DFT results

## Sr2ScPt4Ge3 (P-4m2)
DFT (r2SCAN) results
imaginary part of the interband dielectric function at 0.5 eV: 68
imaginary part of the interband dielectric function at 0.75 eV: 46
imaginary part of the interband dielectric function at 1 eV: 30
imaginary part of the interband dielectric function at 1.25 eV: 23
imaginary part of the interband dielectric function at 1.5 eV: 17
imaginary part of the interband dielectric function at 2 eV: 9.4

## Ba2Au6InSi (R-3m)
DFT (r2SCAN) results
remark: metallic, and in good metals electrons carry most of the heat
Pugh ratio (K/G): 3.38
P-wave velocity V_P: 3.05 km/s
shear wave velocity: 1.40 km/s
mean sound velocity v_m: 1.58 km/s
Θ_D: 161 K
lower limit of lattice thermal conductivity: 0.38 W m⁻¹ K⁻¹

## C2H6N6O2 (Cc)
r2SCAN+rVV10 shifted to the HSE06 gap results
principal refractive index at 589 nm (31° from a): 1.48
refractive index at 589 nm for light polarized along b: 1.94
refractive index n for 589 nm light polarised at 34° to the c axis: 2.05

## Ba2Sr3Nb10O30 (P1)
DFT (r2SCAN) results
formation energy: -3.1 eV atom⁻¹

## HfPd6Cu5 (Cmmm)
DFT (r2SCAN) results
imaginary part of the interband dielectric function at 0.5 eV: 55
imaginary part of the interband dielectric function at 0.75 eV: 35
imaginary part of the interband dielectric function at 1 eV: 24
imaginary part of the interband dielectric function at 1.25 eV: 28
imaginary part of the interband dielectric function at 1.5 eV: 26
imaginary part of the interband dielectric function at 2 eV: 24

## CdNiRhF6 (P-31c)
hybrid DFT (HSE06) results
theoretical smallest valence-to-conduction band separation at the same k-point: 2.79 eV

## Mg3Ag5 (Cmmm)
DFT (r2SCAN) results
real part of the dielectric constant at a wavelength of 633 nm: -12
optical dielectric constant (imaginary part, 633 nm): 5.9

## ZrNbSb (Pnma)
DFT (r2SCAN) results
average partial charge on zirconium by Bader partitioning: 1.25 e
average partial charge on niobium by Bader partitioning: 0.30 e
average partial charge on antimony by Bader partitioning: -1.56 e